We ran RPBE on vanadium (V, which isn't a vacancy) on Co's site next to a vacancy of Co in hcp Co (P63/mmc) (in the lowest form on its migration path) and found that its site-projected magnetic moment at the solute, μ$_{solute}$ is -1.4 Bohr magnetons and its defect-induced change in total magnetic moment is -5.9 Bohr magnetons.
We ran RPBE on a substitutional vanadium impurity complexed with a nickel vacancy in fcc Ni (in the lowest-energy configuration along its migration path) and found that its site-projected magnetic moment at the solute, μ$_{solute}$ is -0.7 Bohr magnetons and its defect-induced change in total magnetic moment is -4.7 Bohr magnetons.